Calculated properties

[HSE06] WPt6Ni (space group P4/mmm): density of states within about 0.4 eV of the Fermi level = 0.465 states/eV per atom, spin polarisation near the Fermi level = -16.22 %, largest spin moment on one atom = 1.035 μB
[OFR2] Cu2Ba2PAs (space group Amm2, #38): density of states within about 0.4 eV of the Fermi level = 0.191 states/eV per atom
[HSE06] Mg7In (space group P-6m2): density of states within about 0.4 eV of the Fermi level = 0.366 states/eV per atom
[PBEsol] Ni4AgIn intermetallic (space group F-43m, #216) (remark: not the ground state; doubtful): density of states within about 0.4 eV of the Fermi level = 1.040 states/eV per atom
[PBEsol] CePd2Zn3 intermetallic (space group P6/mmm, #191), Ga_Zn center, 1 in 18: density of states within about 0.4 eV of the Fermi level = 1.829 states/eV per atom, spin polarisation near the Fermi level = 38.63 %, net spin moment of the cell = 4.127 μB, largest spin moment on one atom = 0.556 μB
[HSE06] Fe5Ni6Ga intermetallic (space group C2/m, #12): density of states within about 0.4 eV of the Fermi level = 0.276 states/eV per atom, spin polarisation near the Fermi level = -26.43 %, largest spin moment on one atom = 3.317 μB
[HSE06] zirconium tin oxide Zr6Sn2O (space group P4/mnc, #128), Ti_Zr center (13-fold site), 1 in 24: density of states within about 0.4 eV of the Fermi level = 0.488 states/eV per atom
[r2SCAN] tantalum indium selenide Ta3In2Se6 (space group C2, #5), Ta_Se^0 center, 33-atom cell: density of states within about 0.4 eV of the Fermi level = 0.277 states/eV per atom
[rMS-RPBEl] yttrium carbide YC2 (space group Fmmm, #69): density of states within about 0.4 eV of the Fermi level = 0.260 states/eV per atom
[rVV10] niobium selenide Nb2Se (space group P4/nmm, #129): density of states within about 0.4 eV of the Fermi level = 0.656 states/eV per atom
[HSE06] YScInAl (space group F-43m), neutral Y vacancy, 32-atom cell: density of states within about 0.4 eV of the Fermi level = 0.443 states/eV per atom
[HSEsol] YRh4Ga2Al intermetallic (space group R-3m, #166), Va_Rh^0 center (11-fold site), 32-atom cell: density of states within about 0.4 eV of the Fermi level = 0.228 states/eV per atom
[vdW-DF2] 6R-TaS2: density of states within about 0.4 eV of the Fermi level = 0.546 states/eV per atom
[r2SCAN] LaRh3Ga2 intermetallic (space group P6/mmm, #191), C_i^0 center, 36-atom cell: density of states within about 0.4 eV of the Fermi level = 0.434 states/eV per atom
[HISS] ruthenium cobalt nickel silicide RuCoNi2Si8 (space group Fmmm, #69), Zn_Ni center, 1 in 4: density of states within about 0.4 eV of the Fermi level = 0.173 states/eV per atom
[PBEsol] W2Mo9 intermetallic (space group C2/m, #12): density of states within about 0.4 eV of the Fermi level = 0.621 states/eV per atom
[r2SCAN+SOC] iridium indium boride Ir3InB (space group R-3m, #166), Tl_In center, 1 in 7: density of states within about 0.4 eV of the Fermi level = 0.427 states/eV per atom
[r2SCAN] Sc5Ni2Bi intermetallic (space group I4/mcm, #140), Va_Bi^0 center, 32-atom cell: density of states within about 0.4 eV of the Fermi level = 1.015 states/eV per atom
[HSE06] Fe3Co4Pt (space group I4/mmm): density of states within about 0.4 eV of the Fermi level = 0.339 states/eV per atom, spin polarisation near the Fermi level = -38.61 %, largest spin moment on one atom = 3.415 μB
[HISS] CaRh3O4 (space group Pm-3n), neutral Ca-on-Rh antisite, 32-atom cell: density of states within about 0.4 eV of the Fermi level = 0.366 states/eV per atom
[AM05] Ta4Nb2C5 (space group C2/m), Cl substituting for C (site 3 of 3), 20% Cl: density of states within about 0.4 eV of the Fermi level = 0.446 states/eV per atom
[PBEsol] LaYAgZn intermetallic (space group P4mm, #99): density of states within about 0.4 eV of the Fermi level = 0.927 states/eV per atom
[HSE06] PtNi5Al6 (space group Pmmm), neutral Ni vacancy (site 3 of 3), 24-atom cell: density of states within about 0.4 eV of the Fermi level = 0.286 states/eV per atom
[HSE06] Pt2In3 intermetallic (space group P-3m1, #164), Na_In center (6-fold site), 1 in 18: density of states within about 0.4 eV of the Fermi level = 0.200 states/eV per atom
[r2SCAN+rVV10] Fe3Si (space group Fm-3m), Zr substituting for Fe (next to 4 Fe and 4 Si), 1 in 24: density of states within about 0.4 eV of the Fermi level = 0.677 states/eV per atom, spin polarisation near the Fermi level = -43.68 %, net spin moment of the cell = 51.32 μB, largest spin moment on one atom = 2.748 μB
[HSEsol] Nb12Al3Sn intermetallic (space group Pmmm, #47): density of states within about 0.4 eV of the Fermi level = 0.912 states/eV per atom
[SOGGA] NpOSe (space group P4/nmm), Sb substituting for Se, 1 in 8 (remark: doubtful): density of states within about 0.4 eV of the Fermi level = 1.763 states/eV per atom, spin polarisation near the Fermi level = 87.36 %
[WC] lanthanum titanium silicide LaTiSi (space group P4/nmm, #129): density of states within about 0.4 eV of the Fermi level = 1.242 states/eV per atom
[r2SCAN+SOC] titanium niobium tungsten carbide TiNb4WC4 (space group P-1, #2), Va_Nb^0 center (site 1 of 2), 30-atom cell: density of states within about 0.4 eV of the Fermi level = 0.392 states/eV per atom
[HSE06] Sn2CdZnPb4Te8 (space group I4/mmm, #139) (remark: doubtful): density of states within about 0.4 eV of the Fermi level = 0.174 states/eV per atom
[PBEsol] Ba2In7Al intermetallic (space group P-4m2, #115), In_Al^0 center, 40-atom cell: density of states within about 0.4 eV of the Fermi level = 0.306 states/eV per atom
[optB88-vdW] CoPtNi2Al4 intermetallic (space group I4/mmm, #139): density of states within about 0.4 eV of the Fermi level = 0.498 states/eV per atom, spin polarisation near the Fermi level = -10.81 %, largest spin moment on one atom = 0.610 μB